DFT results

gaseous W(CO)4(thf), name: tetracarbonyl(tetrahydrofuran)tungsten by r²SCAN-D4//ωB97X-D3(BJ) (remark: not checked against measurements) => vertical ionization energy 7.36 eV, adiabatic ionisation potential (AIP) 7.22 eV, EA_v 0.83 eV, adiabatic electron affinity E_ea 1.28 eV, vertical photodetachment energy of the anion 1.64 eV
gaseous Hf(NMe2)3(OSiH3), name: tris(dimethylamido)(siloxo)hafnium by B2GP-PLYP-D3(BJ)//ωB97X-D3(BJ) (remark: not checked against measurements) => vertical ionization energy 7.95 eV, adiabatic ionisation potential (AIP) 7.13 eV